Simulation summary

The reaction Mo(CO)6 → Mo(CO)5* + CO at a full inhibitor layer of acetic acid (bound by AcOH + NH2* → C2H3O2* + NH3; 4.3 per nm²), less one molecule per cell, on amorphous Si3N4 with 4.3×10¹⁴ cm⁻² NH2 and 4.3×10¹⁴ cm⁻² NH (1.16 nm² cell, gas at 10 Pa) was studied in transition-state theory on optB88-vdW//r²SCAN+rVV10 (remark: not checked against measurements; its edge-sharing tetrahedra may be unusually reactive; one patch of a glass that a learned potential made; the slab has a lower form; with estimated vibrations), where its log10 of the first-order rate constant for reaction of the adsorbed species, in s⁻¹, at 250 °C equals 1.0.
The reaction O-[C2H5]* + MoO2Cl2 → O-MoO2Cl* + [C2H5]Cl at a full inhibitor layer of iodoethane (bound by EtI + H* → C2H5* + HI; 4.5 per nm²) on amorphous Al2O3 film surface with an areal OH density of 7.2/nm² (1.11 nm² cell, gas at 10 Pa) was studied in transition-state theory on ωB97M-V//r²SCAN+rVV10 (remark: not checked against measurements; from a constrained structure, not a true saddle; one patch of a glass that a learned potential made; the slab has a lower form; with estimated vibrations), where its log10 of the first-order rate constant for reaction of the adsorbed species, in s⁻¹, at 400 °C equals -1.0.
The reaction C2H5O* + H2 → EtOH + H* at a full inhibitor layer of ethanol (bound by EtOH → C2H5O* + ½ H2; 6.7 per nm²) on TiN(100) (clean surface) (1.78 nm² cell, gas at 10 Pa) was studied in transition-state theory on optB88-vdW//r²SCAN+rVV10 (remark: r2SCAN+rVV10 missed its lab check on layers' densities and losses; with estimated vibrations), where its log10 of the first-order rate constant for reaction of the adsorbed species, in s⁻¹, at 250 °C equals 8.0.
Within transition-state theory on rev-vdW-DF2//r²SCAN+rVV10, the reaction MoCp2H2 → MoH2(C5H5)* + C5H5* (MoCp2H2 = bis(cyclopentadienyl)dihydridomolybdenum) on bare Cu(111) (0.88 nm² cell, gas at 10 Pa) (remark: this method missed its lab check on sticking probabilities; a higher saddle may lie on the way; the saddle covers only part of the step; with estimated vibrations) is found to have a log10 of the first-order rate constant for reaction of the adsorbed species, in s⁻¹, at 250 °C of 3.2.
The reaction Ru(EtCp)(NC4H4) → Ru(EtCp)* + NC4H4* (Ru(EtCp)(NC4H4) = (ethylcyclopentadienyl)(pyrrolyl)ruthenium) at a full inhibitor layer of bis(dimethylamino)dimethylsilane (bound by SiMe2(NMe2)2 → SiC6H17N2* + ½ H2; 1.9 per nm²) on clean Ru(0001) (1.57 nm² cell, gas at 10 Pa) was studied in transition-state theory on optB88-vdW//r²SCAN+rVV10 (remark: not checked against measurements; from a constrained structure, not a true saddle; the inhibitors move aside, over an unknown barrier; the top may be a constrained point on the way into the layer; with estimated vibrations), where its log10 of the first-order rate constant for reaction of the adsorbed species, in s⁻¹, at 250 °C equals -1.4.
Within transition-state theory on ωB97M-V//r²SCAN+rVV10, the reaction [C4H12NSi]* + Mo(cht)(CO)3 → [C4H12NSi]Mo(cht)(CO)2* + CO (Mo(cht)(CO)3 = tricarbonyl(cycloheptatriene)molybdenum) at a full inhibitor layer of bis(dimethylamino)dimethylsilane (bound by SiMe2(NMe2)2 + H* → SiC4H12N* + C2H7N; 2.1 per nm²), less one molecule per cell, on amorphous SiO2 film surface with an areal OH density of 4.1/nm² (1.45 nm² cell, gas at 10 Pa) (remark: not checked against measurements; a lower path may exist; from a constrained structure, not a true saddle; one patch of a glass that a learned potential made; the constraint may raise the top; the reference layer relaxed to a lower form; the slab has a lower form; with estimated vibrations) is found to have a log10 of the first-order rate constant for reaction of the adsorbed species, in s⁻¹, at 250 °C of -4.9.
The reaction [C4H9S]* + HfCl4 → Cl* + [C4H9S]HfCl3 at a full inhibitor layer of butanethiol (bound by BuSH + OH* → C4H9S* + H2O; 5.2 per nm²), less one molecule per cell, on amorphous InGaZnO4 film surface with an areal OH density of 6.9/nm² (1.16 nm² cell, gas at 10 Pa) was studied in transition-state theory on rev-vdW-DF2//r²SCAN+rVV10 (remark: not checked against measurements; from a constrained structure, not a true saddle; one patch of a glass that a learned potential made; the products lie above the transition state; the slab has a lower form; the top may be a constrained point on the way into the layer; with estimated vibrations), where its log10 of the first-order rate constant for reaction of the adsorbed species, in s⁻¹, at 250 °C equals 7.4.
The reaction O-[C6H11]* + Hf(NMe2)4 → O-Hf(NMe2)3* + [C6H11]NMe2 (Hf(NMe2)4 = tetrakis(dimethylamido)hafnium) at a full inhibitor layer of 3-hexyne (bound by hexyne + H* → C6H11*; 2.8 per nm²) on Cu2O(100) with 5.6 bridging OH per nm² (a model of copper's native oxide) (1.43 nm² cell, gas at 10 Pa) was studied in transition-state theory on optB88-vdW//r²SCAN+rVV10 (remark: not checked against measurements; a higher saddle may lie on the way; from a constrained structure, not a true saddle; with estimated vibrations), where its log10 of the first-order rate constant for reaction of the adsorbed species, in s⁻¹, at 250 °C equals -23.7.
Within transition-state theory on HSE06-D3(BJ)//r²SCAN+rVV10, the reaction N-H* + Hf(NMe2)4 → N-Hf(NMe2)3* + HNMe2 (Hf(NMe2)4 = tetrakis(dimethylamido)hafnium) on amorphous Si2N2O slab bearing NH2 (1.7 nm⁻²), OH (3.4 nm⁻²) and NH (3.4 nm⁻²) (1.18 nm² cell, gas at 10 Pa) (remark: r2SCAN+rVV10 missed its lab check on sticking probabilities; crowded by its periodic images; its edge-sharing tetrahedra may be unusually reactive; one patch of a glass that a learned potential made; the adsorbed molecule has a nearly broken bond; the saddle may be that of another motion; the slab has a lower form; with estimated vibrations) is found to have a log10 of the first-order rate constant for reaction of the adsorbed species, in s⁻¹, at 250 °C of 6.9.
Within transition-state theory on rev-vdW-DF2//r²SCAN+rVV10, the reaction EtOH → C2H5O* + H* (by C-H scission; EtOH = ethanol) on clean W(110) (1.13 nm² cell, gas at 10 Pa) (remark: this method missed its lab check on sticking probabilities; with estimated vibrations) is found to have a log10 of the first-order rate constant for reaction of the adsorbed species, in s⁻¹, at 250 °C of 7.5.
Within transition-state theory on ωB97M-V//r²SCAN+rVV10, the reaction Ru(C6H6)(chd) → Ru(C6H6)* + chd (Ru(C6H6)(chd) = (benzene)(1,3-cyclohexadiene)ruthenium) on amorphous Ta2O5 film surface with an areal OH density of 4.7/nm² (1.27 nm² cell, gas at 10 Pa) (remark: r2SCAN+rVV10 missed its lab check on sticking probabilities; a lower path may exist; one patch of a glass that a learned potential made; the saddle may be that of another motion; the slab has a lower form; with estimated vibrations) is found to have a log10 of the first-order rate constant for reaction of the adsorbed species, in s⁻¹, at 250 °C of -10.3.
Within transition-state theory on rev-vdW-DF2//r²SCAN+rVV10, the reaction [C4H9S]* + Hf(NMe2)4 → NMe2* + [C4H9S]Hf(NMe2)3 (Hf(NMe2)4 = tetrakis(dimethylamido)hafnium) at a full inhibitor layer of butanethiol (bound by BuSH → C4H9S* + ½ H2; 5.9 per nm²), less one molecule per cell, on clean Mo(110) (1.54 nm² cell, gas at 10 Pa) (remark: not checked against measurements; from a constrained structure, not a true saddle; with estimated vibrations) is found to have a log10 of the first-order rate constant for reaction of the adsorbed species, in s⁻¹, at 250 °C of -43.5.
The reaction Si2H6 → SiH2(SiH3)* + H* (opening one of the surface's Si-Si bonds) on H-terminated Si(110) (one H per top-layer Si atom) (1.25 nm² cell, gas at 10 Pa) was studied in transition-state theory on ωB97M-V//r²SCAN+rVV10 (remark: r2SCAN+rVV10 missed its lab check on sticking probabilities; with estimated vibrations), where its log10 of the first-order rate constant for reaction of the adsorbed species, in s⁻¹, at 250 °C equals -15.5.
The reaction O-[C3H9Si]* + HfCp2Cl2 → O-Hf(C5H5)2Cl* + [C3H9Si]Cl (HfCp2Cl2 = dichlorobis(cyclopentadienyl)hafnium) at a full inhibitor layer of (dimethylamino)trimethylsilane (bound by SiMe3(NMe2) + H* → SiC3H9* + C2H7N; 2.5 per nm²), less one molecule per cell, on amorphous HfO2 film surface with an areal OH density of 6.7/nm² (1.19 nm² cell, gas at 10 Pa) was studied in transition-state theory on rev-vdW-DF2//r²SCAN+rVV10 (remark: not checked against measurements; one patch of a glass that a learned potential made; with estimated vibrations), where its log10 of the first-order rate constant for reaction of the adsorbed species, in s⁻¹, at 250 °C equals -13.4.
The reaction HfCp2Me2 → Hf(C5H5)2Me* + Me* (with further changes of bonds; HfCp2Me2 = bis(cyclopentadienyl)dimethylhafnium) on bare C54-TiSi2(001) (1.57 nm² cell, gas at 10 Pa) was studied in transition-state theory on optB88-vdW//r²SCAN+rVV10 (remark: r2SCAN+rVV10 missed its lab check on sticking probabilities; a lower path may exist; a lower, reacted state exists; the slab has a lower form; with estimated vibrations), where its log10 of the first-order rate constant for reaction of the adsorbed species, in s⁻¹, at 250 °C equals 4.5.
Within transition-state theory on optB88-vdW//r²SCAN+rVV10, the reaction Hf(NMe2)4 → Hf(NMe2)3* + NMe2* (Hf(NMe2)4 = tetrakis(dimethylamido)hafnium) at a full inhibitor layer of acetylacetone (enol) (bound by Hacac → C5H7O2* + ½ H2; 2.7 per nm²), less one molecule per cell, on clean Co(0001) (1.47 nm² cell, gas at 10 Pa) (remark: not checked against measurements; an unconfirmed saddle; the inhibitors move aside, over an unknown barrier; with estimated vibrations) is found to have a log10 of the first-order rate constant for reaction of the adsorbed species, in s⁻¹, at 250 °C of 11.8.
Within transition-state theory on HSE06-D3(BJ)//r²SCAN+rVV10, the reaction MoCl5 → MoCl4* + Cl* at a full inhibitor layer of bis(dimethylamino)dimethylsilane (bound by SiMe2(NMe2)2 + H* → SiC4H12N* + C2H7N; 2.0 per nm²) on amorphous TiO2 with 4.1 OH per nm² (1.46 nm² cell, gas at 10 Pa) (remark: not checked against measurements; its electronic state is in doubt; one patch of a glass that a learned potential made; the adsorbed precursor is ionized, so this holds only at about one per cell; with estimated vibrations) is found to have a log10 of the first-order rate constant for reaction of the adsorbed species, in s⁻¹, at 400 °C of 9.6.
The reaction Ru(tmm)(CO)3 → C7H5O3Ru* + H* (by C-H scission, and then H2O leaves to the gas; Ru(tmm)(CO)3 = tricarbonyl(trimethylenemethane)ruthenium) at a full inhibitor layer of acetic acid (bound by AcOH + OH* → C2H3O2* + H2O; 5.7 per nm²), less one molecule per cell, on OH-covered wurtzite CoO(0001) (5.7 bridging OH/nm²) as a model for the native oxide on Co (1.40 nm² cell, gas at 10 Pa) was studied in transition-state theory on HSE06-D3(BJ)//r²SCAN+rVV10 (remark: not checked against measurements; from a constrained structure, not a true saddle; the highest top is that of the by-product's leaving; the true top may be higher; with estimated vibrations), where its log10 of the first-order rate constant for reaction of the adsorbed species, in s⁻¹, at 250 °C equals -7.3.
The reaction Ge-H* + SiH2Cl2 → Ge-SiH2Cl* + HCl on Ge(100) (2×1) reconstructed surface with every dimer atom capped by one H (1.28 nm² cell, gas at 10 Pa) was studied in transition-state theory on optB88-vdW//r²SCAN+rVV10 (remark: r2SCAN+rVV10 missed its lab check on sticking probabilities; with estimated vibrations), where its log10 of the first-order rate constant for reaction of the adsorbed species, in s⁻¹, at 250 °C equals -2.2.
The reaction O-H* + Zr(NMe2)4 → O-Zr(NMe2)3* + HNMe2 (Zr(NMe2)4 = tetrakis(dimethylamido)zirconium) at a full inhibitor layer of bis(dimethylamino)dimethylsilane (bound by SiMe2(NMe2)2 + H* → SiC4H12N* + C2H7N; 2.3 per nm²) on hydroxylated m-ZrO2(-111) with 4.5 bridging OH/nm² (1.33 nm² cell, gas at 10 Pa) was studied in transition-state theory on ωB97M-V//r²SCAN+rVV10 (remark: not checked against measurements; from a constrained structure, not a true saddle; the reference layer relaxed to a lower form; with estimated vibrations), where its log10 of the first-order rate constant for reaction of the adsorbed species, in s⁻¹, at 250 °C equals -42.7.